Calculations on O4PSb (space group Cmmm, No. 65) with DFT-LDA yield a density of states within about 0.2 eV of the Fermi level of 0.072 states/eV per atom.
With GGA-PBEsol, we obtain for CrN2Zr (space group P4/mmm, No. 123) a density of states within about 0.2 eV of the Fermi level of 0.350 states/eV per atom, a mean Fermi velocity of 5.825 10⁵ m/s, a spin polarisation near the Fermi level of 15.95 % and a largest spin moment on one atom of 2.551 μB.
Calculations on NiSi (space group Fm-3m, No. 225) with vdW-DF2 yield a density of states within about 0.2 eV of the Fermi level of 0.614 states/eV per atom, a mean Fermi velocity of 7.707 10⁵ m/s and an energy relative to the P213 structure of 253.8 meV/atom.
With GGA-PBEsol, we obtain for Ti2Ta2NbCo5 (space group P4/mmm) (+3% biaxial strain in the (110) plane, other dimensions held) a density of states within about 0.2 eV of the Fermi level of 1.203 states/eV per atom and a mean in-plane stress, positive in tension of 12.24 GPa.
Calculations on ordered W0.6Mo0.4 (space group C2/m, No. 12) with GGA-PBEsol yield a density of states within about 0.2 eV of the Fermi level of 0.519 states/eV per atom.
With LDA (VWN), we obtain for a 2D form of PbSe3Sn a density of states within about 0.2 eV of the Fermi level of 0.375 states/eV per atom.
Calculations on C3GeSnTi3 (space group Pmmm, No. 47) with rSCAN yield a density of states within about 0.2 eV of the Fermi level of 0.230 states/eV per atom.
With GGA-PBE, we obtain for MnP-type GeNi (biaxially strained by +1.6% in the (010) plane, cell otherwise fixed) a density of states within about 0.2 eV of the Fermi level of 0.320 states/eV per atom and a mean in-plane stress, positive in tension of 4.306 GPa.
Calculations on CoFeNiPt (space group Pmmm, No. 47) with GGA-PBEsol yield a density of states within about 0.2 eV of the Fermi level of 0.716 states/eV per atom, a spin polarisation near the Fermi level of -41.06 % and a largest spin moment on one atom of 2.844 μB.
Calculations on B2NSb (space group C2/m, No. 12) with rev-vdW-DF2 yield a density of states within about 0.2 eV of the Fermi level of 0.101 states/eV per atom.
Calculations on Se5V2 (space group I4/mmm, No. 139) (pressurized to 6 GPa) with GGA-PBE (remark: doubtful: the average over energy may be far from the value at the Fermi level itself, and can even change the other way) yield a density of states within about 0.2 eV of the Fermi level of 0.703 states/eV per atom.
With GGA-PBEsol, we obtain for AlBi2LiPb (space group Pmmm, No. 47) (biaxially strained by +3.6% in the (001) plane, cell otherwise fixed) (remark: doubtful: the k-mesh, or the interpolation on it, may be too coarse) a density of states within about 0.2 eV of the Fermi level of 0.564 states/eV per atom.